DFT results

According to HSE06, N-doped amorphous In-Ga-O (one N_O, In:Ga = 3:1) (mean over 3 sites with 3 In around the defect's anion, Fermi level at the conduction band minimum, against ½N2 and ½O2) (remark: a learned potential made the glass; not checked against measurements, and a related check on crystals missed; a single hole may be bound too weakly) has a formation energy at charge 0 of 4.65 eV.

According to r2SCAN+rVV10, a C atom (in CH3; bonded to 3 H, and to O of the surface) of reacted AlMe2Cl (split into CH3AlCl (on O) and CH3 (on O)) on clean amorphous InGaZnO₄ (surface coverage 0.86 nm⁻²) (remark: one small patch, and a learned potential made the glass; other products may be lower) has a C–H bond length of 1.09 Å, a length of the C-O bond to the substrate of 1.43 Å and a vertical position with respect to the top non-H surface atom prior to adsorption of 1.4 Å.

According to rev-vdW-DF2, Ti(ads) on Si-precovered, Si-terminated C54-TiSi₂(111) (8.8 Si adatoms per nm²) (slab area 1.36 × 10⁻¹⁴ cm² per cell) (remark: this method missed its lab check on clean surfaces) has a formation energy relative to Ti(s) of -0.66 eV and an adsorption energy penalty vs. the clean surface (positive = weaker binding) of -0.43 eV.

According to r2SCAN ΔSCF, an In atom (with a share of the trapped electrons; neighbours O at 2.05, 2.10 and 2.15 Å; nearest metal In at 2.81 Å; 3.07 Å from the defect) at interstitial H (charge -1; as a hydroxyl; nearest metals In at 2.6 Å, In at 2.6 Å, Ga at 2.7 Å, Zn at 2.8 Å and In at 3.1 Å) in In-Ga-Zn oxide (amorphous, 3:1:2 metal atomic ratio) (remark: not checked against measurements; a learned potential made the glass; it may ionize in a larger cell; metals trap two of the electrons, and in HSE06 such forms are almost never as stable as charge +1; without the cell's charged background, about 0.2 eV higher per unit of positive charge) has an In 3d core-level binding energy shift relative to the In average in the defect-free film of -0.55 eV.

At the r2SCAN+rVV10 level, an O atom (in CHO2; bonded to C, and to Si of the surface) of reacted HCOOH (split into CHO2 (on Si) and H (on Si)) on clean Si(100)-p(2×2) surface with asymmetric dimers (surface coverage 0.85 nm⁻²) (remark: other products may be lower) shows an O–C bond length of 1.33 Å, a length of the O-Si bond to the substrate of 1.72 Å and a vertical position with respect to the top non-H surface atom prior to adsorption of 1.3 Å.

According to LAK + a Boltzmann-Landauer line model, a polycrystalline fcc Ag interconnect line with a 1 nm nonconducting liner (trench twice as deep as wide, 295 K, diffuse walls, no grain boundaries) (remark: not checked against measurements; some of the line model's inputs missed their lab checks) has a line resistance per unit length at 12 nm trench width of 360 Ω/μm.

According to transition-state theory on ωB97M-V//r2SCAN+rVV10, the reaction [CH3O3S]* + Mo(CO)6 → [CH3O3S]Mo(CO)5* + CO at a full inhibitor layer of methanesulfonic acid (bound by MeSO3H + OH* → CH3SO3* + H2O; 3.4 per nm²), less one molecule per cell, on a-SiO₂ slab with 4.1 surface OH per nm² (1.45 nm² supercell, gas pressure 10 Pa) (remark: not checked against measurements; one patch of a glass that a learned potential made; the slab has a lower form; with estimated vibrations) has a log10 of net reaction events per site per second at 150 °C, disregarding competing reactions of -7.5, a log10 of net reaction events per site per second at 250 °C, disregarding competing reactions of -6.0 and a log10 of net reaction events per site per second at 350 °C, disregarding competing reactions of -4.9.

At the r2SCAN-D4//PBE0-D3(BJ) level, the gas-phase reaction Ir(hfac)(cod) + H2 → IrH(cod) + Hhfac (cod: 1,5-cyclooctadiene, hfac: hexafluoroacetylacetonato) (remark: not checked against measurements) shows an enthalpy of reaction at 298 K of 213.6 kJ mol⁻¹.

According to ωB97M-V//ωB97X-D3(BJ), gaseous SiMe2(OMe)2 (name: dimethoxydimethylsilane) (remark: not checked against measurements) has a vertical ionization energy of 10.06 eV and an adiabatic ionization energy of 9.27 eV.

At the r2SCAN with HSE06 band edges level, a Ti dopant on an Y site in cubic Y₂O₃ (8a site, 6-fold coordinated by O, average neighbour distance 2.28 Å, with elemental reservoirs) (remark: not checked against measurements) shows a defect formation energy at mid-gap of 1.29 eV and a most stable charge state with the Fermi level at midgap of 1 e.

According to r2SCAN+rVV10//rev-vdW-DF2, CCCHCHCC adsorbed on Mo(321) (remark: the same calculation in rev-vdW-DF2 missed its lab check) has an energy of formation from CH₄(g) and H₂(g) of 5.69 eV.

At the PBEsol level, the band of the N-H stretch of NH bonded to Al and Hf (one mode per cell) at the reacting site after the step N-H* + Hf(NEtMe)4 → N-Hf(NEtMe)3* + HNEtMe on saturated AlN(101̄0) with one Al–NH₂ bond per topmost Al and one N–H bond per topmost N (computational cell 0.9 nm² in area) (remark: not checked against measurements; the product may have lower forms) shows an infrared band strength per cell for out-of-plane polarisation of 0.3 km/mol.

According to ωB97M-V/SMD//B3LYP-D4, the aqueous cleavage of the Si-N bond of Si(NH2)3-NH2 (a cluster model of silicon nitride) by water (helped by NH4⁺) (3 extra explicit H2O, [etchant] = 1 M, associative pathway) (remark: this method missed its lab check; ωB97M-V's Si-N barriers are far below those from measured etch rates) has a gas-phase electronic energy term in the Gibbs free energy barrier ΔG‡ at 25 °C of -40.6 kJ mol⁻¹, an implicit solvation contribution to the free energy barrier at 25 °C of 15.2 kJ mol⁻¹, a ΔZPVE term in ΔG‡ (25 °C) of 13.0 kJ mol⁻¹, a ΔH_therm contribution to ΔG‡(25 °C) of -3.1 kJ mol⁻¹ and an entropic component of the activation free energy (−TΔS, 25 °C) of 56.8 kJ mol⁻¹.

At the LAK on r2SCAN geometries level, an O atom (bonded to 3 In and 1 Zn; 2.65 Å from the defect) at interstitial H (charge -1; as H on metal; nearest metals Zn at 1.6 Å, In at 1.9 Å, In at 2.4 Å, In at 3.1 Å and In at 3.2 Å) in In-Ga-Zn oxide (amorphous, 4:2:3 metal atomic ratio) (remark: such values missed their lab check; a learned potential made the glass; usually not the lowest form at this charge; includes a lasting rearrangement of the glass) shows a ¹⁷O C_Q of -1.95 MHz.

At the HSE06 level, a Si dangling bond back-bonded to three C atoms near the SiO₂/4H-SiC(112̄0) interface (4H-SiC side, 0.8 Å from interface no. 2) (remark: one site in one model) shows a total spin magnetic moment (q = 0) of 1 μ_B, a shortest bond length of the Si atom, to C, charge state 0 of 1.858 Å, an atomic charge of Si in the intrinsic atomic orbital basis, charge state 0 of 0.76 e and a largest Hirshfeld-projected spin on any one atom, an Si atom, charge state 0 of 0.52 μ_B.

At the r2SCAN ΔSCF on r2SCAN+rVV10 geometries level, an O atom (in C6H15O3Si; bonded to C and Si) of the adsorbed product of the step O-H* + Si(OEt)4 → O-Si(OEt)3* + EtOH on hydroxylated monoclinic HfO2(-111), with 2.3 terminal OH and 2.3 bridging OH per nm² (coverage 0.76 per nm²) (remark: not checked against measurements; the product may have lower forms) shows an O 1s binding energy minus that of O attached to C and Si in gas-phase Si(OC2H5)4 of -1.14 eV, an initial-state part of the O 1s shift (relative to O bonded to C and Si in gaseous Si(OEt)4) of -0.19 eV and a final-state (screening) part of the O 1s shift (relative to O bonded to C and Si in gaseous Si(OEt)4) of -0.95 eV.

According to r2SCAN+rVV10, substitutional O at an inner N site in a freestanding MoSi₂N₄ monolayer (remark: depends on the cell's size; the carrier is lower when delocalised; such values missed their lab check) has a (0/-) thermodynamic transition level above the valence band edge of 2.31 eV, a (0/-) thermodynamic transition level below the conduction band edge of -0.40 eV and a (0/-1) transition level referenced to vacuum of -3.17 eV.

At the r2SCAN level, a Mg dopant on an Al site adjacent to a C dopant on an Al site in α-Al₂O₃ (charge 0, C1 symmetry, local vibrational mode: the highest of 3, mainly a stretch of O-C) (remark: its lab check passed, but had no case like this) shows a ¹²C→¹³C isotope shift of the harmonic frequency for the defect's C atom of -42.5 1/cm and a ¹⁶O → ¹⁸O isotope shift of the harmonic frequency for an O atom 1.27 Å from the defect C atom of -15.1 1/cm.

At the ωB97M-V//ωB97X-D3(BJ) level, gaseous Mo(CO)(PH3) (name: carbonyl(phosphine)molybdenum) (remark: a ground state's spin is unsure; the neutral has a lower form) shows an E_elec(S = 2) − E_elec(S = 1) of 0.09 eV.

According to r2SCAN+rVV10, the etch step (*Cl)2(*N)GaCl → the surface without it + GaCl3(g) (GaCl3 leaving; once the site has reacted with 3 Cl2) on GaN(101̄0) (clean surface) (simulation box with 0.99 nm² in-plane area) (remark: it's only for a move to another site; the saddle may be that of another motion) has a zero-point correction to the activation barrier of -0.01 eV.

At the HSE06 level, the Σ3 (112)[1-10] symmetric tilt grain boundary in rock-salt MgO (remark: from thin grains and few k-points, so it can be tenths of an eV off) shows a theoretical band gap of 5.07 eV, a highest occupied eigenvalue relative to the bulk VBM of 0.21 eV and a lowest empty level referenced to the bulk CBM of -1.25 eV.

According to r2SCAN+rVV10//rev-vdW-DF2, the surface reaction Si₂H₆_ads → SiH₃SiH₂_ads + H_ads on Ru(0001) with 5.9 × 10¹⁴ cm⁻² of preadsorbed O (slab area 1.02 × 10⁻¹⁴ cm² per cell) (remark: the same calculation in rev-vdW-DF2 missed its lab check on clean surfaces' barriers; an adsorbate has partly split) has a reverse reaction barrier with respect to separately adsorbed products of 0.03 eV.

According to rev-vdW-DF2//r2SCAN+rVV10, a neutral Sn atom on Si's site in 4H-SiC(112̄0):H surface (simulation box cross-sectional area: 1.07 nm2) (remark: r2SCAN+rVV10 missed its lab check) has a segregation energy from the fifth atomic layer to the top atomic layer (negative if favourable) of -0.80 eV, a segregation energy from the fifth atomic layer to the second atomic layer (negative if favourable) of -0.22 eV, a segregation energy from the fifth atomic layer to the third atomic layer (negative if favourable) of -0.06 eV and a segregation energy from the fifth atomic layer to the fourth atomic layer (negative if favourable) of -0.01 eV.

According to ωB97M(2)//PBE0-D3(BJ), the gas-phase reaction SbH2(NMe2) → SbH3 + MeN=CH2 (remark: not checked against measurements) has an enthalpy of reaction at 298 K of 74.2 kJ mol⁻¹.

According to scalar-relativistic LDA, the isolated neutral C–Sc diatomic system (lowest-energy state found, with respect to the isolated atoms) (remark: not checked against measurements) has an interaction energy at a separation of 1.4 Å of -2.720 eV and an interaction energy at a separation of 1.5 Å of -3.929 eV.

According to r2SCAN with semicore states, a Zn atom (bonded to 4 O at 1.91 to 2.14 Å) in In-Zn-O in the amorphous phase (In:Zn at. ratio 1:5) (defect-free, melt-quenched sample 1) (remark: such values missed their lab check; a learned potential made the glass) has a C_Q(⁶⁷Zn) of 23.8 MHz.

At the LDA level, the Ruddlesden-Popper phase Ca₂TiO₄ ((001) film under 0% biaxial strain, Pbca, axes of the ideal Ruddlesden-Popper cell with a ≤ b) (remark: the same calculation in PBEsol on the r2SCAN+rVV10 structure missed its lab check) shows an ε_∞,aa of 5.16, an ε_∞ along b of 5.16 and an optical dielectric constant along the c axis of 4.83.

At the r2SCAN+rVV10 level, one NH3 molecule in SiCO glass without hydrogen (carbon content 9 at.%, represented by Si₄₂C₁₀O₆₄) (saddle point at a single cell's diffusion bottleneck, in an Si9O9 ring, centered 2.39 Å from the closest atom of the guest-free glass, closest contact d(H–O) = 2.17 Å) (remark: the glass is a bond-switching model; for the intact gas, which may also react with the glass) shows an atoms-in-molecules (AIM) net molecular charge of 0.06 e, a max. bond length (molecule) of 1.021 Å, a maximum atomic displacement of the glass of 0.40 Å and a glass strain energy of 0.60 eV.

According to r2SCAN-D4//ωB97X-D3(BJ), the gas-phase electron-impact dissociative ionization e + Ga(SiH₃)₂ → Ga(SiH₃)⁺ + SiH₃ + 2e (remark: not checked against measurements) has a thermochemical reaction threshold ΔE(0 K) of 8.90 eV.

At the transition-state theory on r2SCAN+rVV10 level, isopropoxodimethylaluminium adsorbed on pristine (100) surface of TiN (1.16 nm² of surface per supercell) (remark: not checked against measurements) shows an Arrhenius activation energy of molecular desorption at 250 °C of 2.81 eV, a log10(A_des / s⁻¹) for molecular desorption at 250 °C of 20.4, a base-10 logarithm of the rate constant for desorption of the intact molecule in s⁻¹ at 150 °C of -13.1, a base-10 logarithm of the rate constant for desorption of the intact molecule in s⁻¹ at 250 °C of -6.7, a base-10 logarithm of the rate constant for desorption of the intact molecule in s⁻¹ at 350 °C of -2.3 and a base-10 logarithm of the rate constant for desorption of the intact molecule in s⁻¹ at 450 °C of 0.8.

At the RPBE ΔSCF on r2SCAN+rVV10 geometries level, a C atom (in CO; bonded to O, and to 3 W of the surface) of reacted tricarbonyl(2,3-dimethylbutadiene)ruthenium (split into C8H10O2Ru (on W) and CO (on W)) on bare (110)-oriented tungsten surface (surface coverage 0.88 nm⁻²) (remark: not checked against measurements; other products may be lower) shows a C 1s core-level shift (work function of the adsorbate-free surface added) with respect to C bound to O and Ru in gaseous Ru(dmbd)(CO)₃ of -2.86 eV.

At the PBE0-D3(BJ)//ωB97X-D3(BJ) level, gaseous Ir(hfac)(C2H4)2 (name: bis(ethylene)(hexafluoroacetylacetonato)iridium) (remark: not checked against measurements) shows a vertical ionization energy of 7.83 eV, an adiabatic ionization energy of 7.66 eV, a vertical electron affinity of 1.47 eV, an EA_ad of 1.91 eV and a vertical detachment energy of the anion of 2.22 eV.